Simulation summary

r2SCAN-D4//ωB97X-D3(BJ) predicts that gaseous RhO(hfac)(CO)2 (hfac: hexafluoroacetylacetonate) (remark: a species has a lower, rearranged form) has a singlet–triplet energy difference (singlet minus triplet) of 14.4 kJ mol⁻¹.
ωB97M-V//ωB97X-D3(BJ) gives gaseous Rh(C2H5)Cl3I (remark: a species has a lower, rearranged form) a singlet–triplet energy difference (singlet minus triplet) of 23.3 kJ mol⁻¹.
ωB97M-V//ωB97X-D3(BJ) predicts that gaseous RhClF2 (remark: the singlet is spin-contaminated, so the true gap may be twice this) has a singlet–triplet energy difference (singlet minus triplet) of 35.9 kJ mol⁻¹.